{"formula": "RuO4 adsorbed on aminated monoclinic HfO2(001), with 3.8 bridging NH2 and 3.8 bridging OH per nm²", "case": "coverage 0.95 per nm², intact", "xc": "r2SCAN+rVV10", "remark": "the surface is metastable, as it has a lower form", "shortest bond from adsorbate O to surface Hf [Å]": 2.38, "shortest N-H···O hydrogen bond length, from surface H to acceptor O [Å]": 2.12, "largest-magnitude change in Ru-O bond length on adsorption (signed) [Å]": 0.025}